Computed values

Cl on O's site in amorphous In-Ga-Zn oxide (In:Ga:Zn = 2:3:1), at an O site originally bonded to Ga at 1.83 Å, In at 2.01 Å, In at 2.33 Å, Fermi level at the conduction band minimum, against ½Cl2 and ½O2 | DFT-HSE06 (remark: a learned potential made the glass; not checked against measurements; one site in one model) | E_f (q = +1): 2.39 eV
splitting of MoO₂(CH₃)Br* into co-products MoO₂Br* and CH₃* on the (321) face of molybdenum | rev-vdW-DF2 (remark: further bonds break past the saddle) | Mo-C bond length in the transition state (breaking bond): 2.74 Å | magnitude of the TS imaginary frequency with the slab atoms held fixed: 120 cm^-1 | net Bader charge of the adsorbate at the transition state: -2.13 e | ΔZPE‡ (forward): -0.01 eV